Within HSE06 ΔSCF on r2SCAN+rVV10 geometries, an I atom (bonded to Si; accepting an H bond from O) of intact adsorbed SiH2I2 on amorphous Al2O3 with 7.2 OH per nm² (coverage 0.90 per nm²) (remark: not checked against measurements; one small patch, and a learned potential made the glass; the surface is metastable, as it has a lower form; partly dissociated, with a bond stretched by over 18%; a bond of the surface opens) is found to have an I 3d5/2 binding energy shift relative to I bonded to Si in gas-phase SiH2I2 of -1.18 eV.